DFT results

An In atom (bonded to 5 O; 3.18 Å from the defect) at interstitial H (charge +1; as a hydroxyl; nearest metals Ga at 2.5 Å, Zn at 2.6 Å, Zn at 2.7 Å, In at 2.7 Å and Zn at 3.1 Å) in a-InGaZnO4 was studied in DFT-r2SCAN (remark: not checked against measurements; a learned potential made the glass; without the cell's charged background, about 0.2 eV higher per unit of positive charge; with the core hole its sign may differ), where its In 1s XPS binding energy shift (initial-state approximation) referenced to the mean of all In sites in the defect-free film equals -0.39 eV and its initial-state chemical shift of the In 1s XPS binding energy from the same atom's defect-free value equals -0.05 eV.